Computed values

The (100) surface of VPd6In [P4/mmm] (ending in VPd2In over 4 Pd) was studied in r2SCAN meta-GGA, where its workfunction equals 4.40 eV.
inverse perovskite Ba₃SiO(010) (terminated by half a plane of Ba over O) was studied in r2SCAN+rVV10, where its workfunction equals 1.90 eV.
Within r2SCAN meta-GGA, Co₂ErB₂(103) [#139] (terminated by Co over B) is found to have a workfunction of 3.97 eV.
Within r2SCAN meta-GGA, InCu(0001) [#191] (terminated by half a plane of In over Cu₃In) is found to have a workfunction of 4.32 eV.